r²SCAN+rVV10 predicts that Nb(110) on MgO(001) (rock salt structure) has an equilibrium interfacial distance d_0 of 2.58 Å.